Formula; Space group; Case; Functional; Remark; Result
rhombohedral rubidium potassium lithium arsenide (Rb3K2LiAs2); R-3m; in the unit cell of Rb3K2LiSb2; PET-OMat-S+D3(BJ) (machine-learned potential); -; "elastic constant C44 3.81 GPa; Poisson's ratio (Hill average) 0.220; longitudinal speed of sound in a polycrystal 2.383 km/s; transverse speed of sound in a polycrystal 1.428 km/s; elastic Debye temperature 139.8 K"
W5Cr4; I4/mmm; -; SevenNet-0 (machine-learned potential); -; "elastic constant C44 34.43 GPa; Poisson's ratio (Hill average) 0.428; longitudinal speed of sound in a polycrystal 4.595 km/s; transverse speed of sound in a polycrystal 1.625 km/s; elastic Debye temperature 226.1 K"
rhombohedral copper nickel molybdenum oxide (Cu2NiMoO6); R3; -; SevenNet-0 (machine-learned potential); -; "elastic constant C44 21.40 GPa; Poisson's ratio (Hill average) 0.382; longitudinal speed of sound in a polycrystal 5.093 km/s; transverse speed of sound in a polycrystal 2.227 km/s; elastic Debye temperature 338.7 K"
rhombohedral Sr2TeBr2; R-3m; -; MACE-MPA-0+D3(BJ) (machine-learned potential); -; "elastic constant C44 5.05 GPa; Poisson's ratio (Hill average) 0.285"
trigonal Hf-Ru-Co compound Hf3RuCo2; P-3m1; -; PET-OMat-S (machine-learned potential); -; "elastic constant C44 71.43 GPa; Poisson's ratio (Hill average) 0.312; longitudinal speed of sound in a polycrystal 4.450 km/s; transverse speed of sound in a polycrystal 2.328 km/s; elastic Debye temperature 305.9 K"
CrAs2; P-6m2; -; PBEsol; -; "elastic constant C44 58.94 GPa; Poisson's ratio (Hill average) 0.293; longitudinal speed of sound in a polycrystal 5.220 km/s; transverse speed of sound in a polycrystal 2.822 km/s; elastic Debye temperature 366.6 K"
tetragonal Bi3O4I; P4/mmm; -; MACE-MPA-0 (machine-learned potential); -; "elastic constant C44 9.43 GPa; Poisson's ratio (Hill average) 0.326; longitudinal speed of sound in a polycrystal 3.183 km/s; transverse speed of sound in a polycrystal 1.617 km/s; elastic Debye temperature 198.8 K"
trigonal CaCd2AsSb; P3m1; in the unit cell of CaMg2AsSb; PET-OMat-S (machine-learned potential); -; "elastic constant C44 20.76 GPa; Poisson's ratio (Hill average) 0.292; longitudinal speed of sound in a polycrystal 3.692 km/s; transverse speed of sound in a polycrystal 2.002 km/s; elastic Debye temperature 223.6 K"
rhombohedral ordered TiGa0.5Al1.5; R-3m; in the unit cell of Hf2GaAl3; PBEsol; -; "elastic constant C44 74.28 GPa; Poisson's ratio (Hill average) 0.158; longitudinal speed of sound in a polycrystal 6.710 km/s; transverse speed of sound in a polycrystal 4.276 km/s; elastic Debye temperature 547.4 K"
Ta8Pt; I4/mmm; -; SevenNet-0 (machine-learned potential); -; "elastic constant C44 19.48 GPa; Poisson's ratio (Hill average) 0.456; longitudinal speed of sound in a polycrystal 3.755 km/s; transverse speed of sound in a polycrystal 1.074 km/s; elastic Debye temperature 139.4 K"
HfSn4Se10; P-3m1; -; SevenNet-l3i5+D3(BJ) (machine-learned potential); -; "elastic constant C44 10.28 GPa; Poisson's ratio (Hill average) 0.280"
trigonal Bi2CF2; P-3m1; in the unit cell of Y2CF2; r2SCAN; -; "elastic constant C44 68.92 GPa; Poisson's ratio (Hill average) 0.385; longitudinal speed of sound in a polycrystal 4.801 km/s; transverse speed of sound in a polycrystal 2.073 km/s; elastic Debye temperature 284.7 K"
tetragonal scandium zirconium titanium germanide (ScZr4TiGe4); P4/m; -; SevenNet-l3i5 (machine-learned potential); -; "elastic constant C44 51.54 GPa; Poisson's ratio (Hill average) 0.333; longitudinal speed of sound in a polycrystal 5.352 km/s; transverse speed of sound in a polycrystal 2.680 km/s; elastic Debye temperature 333.6 K"
trigonal Rh-Pt-Ni compound Rh3Pt2Ni; P3m1; -; SevenNet-l3i5 (machine-learned potential); not the ground state; "elastic constant C44 55.25 GPa; Poisson's ratio (Hill average) 0.377; longitudinal speed of sound in a polycrystal 4.721 km/s; transverse speed of sound in a polycrystal 2.097 km/s; elastic Debye temperature 290.7 K"
tetragonal Mg-Zr-Ag compound MgZrAg; P4/nmm; -; EAM (force field); doubtful: it relaxed to a cell whose proportions differ from the given one's by over 8%; "elastic constant C44 49.87 GPa; Poisson's ratio (Hill average) 0.376; longitudinal speed of sound in a polycrystal 3.980 km/s; transverse speed of sound in a polycrystal 1.773 km/s; elastic Debye temperature 215.8 K"
trigonal SnGeSi10; P3m1; -; r2SCAN; -; "elastic constant C44 55.21 GPa; Poisson's ratio (Hill average) 0.225; Vickers hardness (empirical estimate) 8.864 GPa; longitudinal speed of sound in a polycrystal 7.361 km/s; transverse speed of sound in a polycrystal 4.383 km/s; elastic Debye temperature 520.5 K"
rhombohedral titanium molybdenum nitride (TiMoN2); R-3m; -; MACE-MPA-0 (machine-learned potential); -; "elastic constant C44 141.9 GPa; Poisson's ratio (Hill average) 0.320; longitudinal speed of sound in a polycrystal 7.728 km/s; transverse speed of sound in a polycrystal 3.979 km/s; elastic Debye temperature 617.7 K"
tetragonal silver copper aluminum selenide (Ag2CuAlSe4); I-4; -; PET-MAD-S 1.6 (machine-learned potential); -; "elastic constant C44 10.29 GPa; Poisson's ratio (Hill average) 0.434; longitudinal speed of sound in a polycrystal 3.523 km/s; transverse speed of sound in a polycrystal 1.200 km/s; elastic Debye temperature 141.2 K"
tetragonal strontium aluminum carbide (Sr4Al2C); I4_1/amd; -; SevenNet-l3i5 (machine-learned potential); -; "elastic constant C44 23.73 GPa; Poisson's ratio (Hill average) 0.240; longitudinal speed of sound in a polycrystal 4.381 km/s; transverse speed of sound in a polycrystal 2.562 km/s; elastic Debye temperature 270.1 K"
trigonal tantalum niobium indium silicide (TaNbInSi); P-3m1; -; MACE-MPA-0 (machine-learned potential); -; "elastic constant C44 92.88 GPa; Poisson's ratio (Hill average) 0.341; longitudinal speed of sound in a polycrystal 4.479 km/s; transverse speed of sound in a polycrystal 2.200 km/s; elastic Debye temperature 275.1 K"
tetragonal cadmium zirconium nitride (CdZrN2); I4_1/amd; -; PBEsol; -; "elastic constant C44 93.84 GPa; transverse speed of sound in a polycrystal 3.343 km/s; elastic Debye temperature 475.9 K"
trigonal GeGaBiSe; P3m1; in the unit cell of GeGaSbSe; r²SCAN+D3(BJ); -; "elastic constant C44 11.45 GPa; Poisson's ratio (Hill average) 0.275"
hexagonal yttrium copper selenide (Y2Cu2Se); P-6m2; -; PET-OMat-S (machine-learned potential); -; "elastic constant C44 23.71 GPa; Poisson's ratio (Hill average) 0.344; longitudinal speed of sound in a polycrystal 4.249 km/s; transverse speed of sound in a polycrystal 2.070 km/s; elastic Debye temperature 248.4 K"
tetragonal Rb2CdSiTe4; I-42m; -; PET-OMAD-S (machine-learned potential); -; "elastic constant C44 5.75 GPa; Poisson's ratio (Hill average) 0.282; longitudinal speed of sound in a polycrystal 2.363 km/s; transverse speed of sound in a polycrystal 1.301 km/s; elastic Debye temperature 133.3 K"